Calculated properties

formula, symmetry, system, functional, theoretical band gap [eV]
Sc3Sb2Se, Immm, "-3.6% uniaxial strain along [100], other dimensions held", HSE, 0.00